Computed values

Formula	Symmetry	System	Method	Calculated direct band gap [eV]
BiIn2Pt4Ti4Sb	I-4	+3% axial strain in the [110] direction	HSE06	1.103
Al4InAs4Sb	R3m	at the lattice parameters of InAl4P4Sb	rev-vdW-DF2	0.915